Calculations on the gas-phase dissociative ionization e⁻ + Te(NHMe)(NEtMe) → Te(NHMe)⁺ + NEtMe + 2 e⁻ with CCSD(T)//ωB97X-D3(BJ) (remark: not checked against measurements; a ground state's spin is unsure) yield a thermochemical threshold energy at 0 K of 9.55 eV.
With ωB97M-V//ωB97X-D3(BJ), we obtain for the gas-phase dissociative electron attachment e⁻ + SiF3(iPr-amd) → SiF3⁻ + iPr-amd (iPr-amd: N,N'-diisopropylacetamidinato) (remark: not checked against measurements) a thermochemical threshold energy at 0 K of 2.32 eV.